## GaN (gallium nitride), (Mn_{Ga}–B_{Ga}) defect complex, charge -1, spin 5/2, about C1 symmetry, nucleus: Ga with 4 N at 1.91 to 1.96 Å, 3.17 Å from the atom with the most spin, mean of 2 alike
r2SCAN on HSE06 geometries results
remark: the isotropic part lacks core polarization; in a test radical the isotropic part was over 25% off the all-electron value
isotropic ⁶⁹Ga hyperfine coupling a: 10.1 MHz
axial ⁶⁹Ga hyperfine coupling b (A∥ = a + 2b): 0.62 MHz

## beta-gallium oxide, Ag_{Ga}, charge -1, spin 1/2, on the Ga site with 6 O at a mean 2.00 Å, about C1 symmetry, nucleus: Ga with 6 O at 1.95 to 2.10 Å, 3.14 Å from the atom with the most spin
DFT-HSE06 results
remark: the isotropic part lacks core polarization
isotropic ⁶⁹Ga hyperfine coupling a: -19.9 MHz
axial ⁶⁹Ga hyperfine coupling b (A∥ = a + 2b): -0.21 MHz

## GaAs (gallium arsenide), Ta_{i}, charge +2, spin 3/2, about Td symmetry, nucleus: Ga with 4 As at 2.45 to 2.46 Å, 8.39 Å from the atom with the most spin, mean of 24 alike
DD-PBE0 on HSE06 geometries results
remark: the isotropic part lacks core polarization
isotropic ⁶⁹Ga hyperfine coupling a: 1.48 MHz
axial ⁶⁹Ga hyperfine coupling b (A∥ = a + 2b): 0.13 MHz

## GaP (gallium phosphide), (V_{P}–N_{P}) defect complex, charge 0, spin 1/2, about C1 symmetry, nucleus: Ga with 1 N at 2.03 Å and 3 P at 2.38 to 2.40 Å, 3.39 Å from the atom with the most spin
DD-PBE0 on HSE06 geometries results
remark: this charge is never the stable one; the isotropic part lacks core polarization
isotropic ⁶⁹Ga hyperfine coupling a: 99.8 MHz
axial ⁶⁹Ga hyperfine coupling b (A∥ = a + 2b): 4.75 MHz

## alpha-alumina, (Zn_{Al}–Ga_{Al}) defect complex, charge +1, spin 1, about C1 symmetry, nucleus: Ga with 6 O at 1.88 to 2.08 Å, part of the defect, 4.92 Å from the atom with the most spin
r2SCAN on HSE06 geometries results
remark: HSE06, which gave the structure, may spread the hole too far; the isotropic part lacks core polarization; in a test radical the isotropic part was over 25% off the all-electron value
isotropic ⁶⁹Ga hyperfine coupling a: -13.5 MHz
axial ⁶⁹Ga hyperfine coupling b (A∥ = a + 2b): 0.45 MHz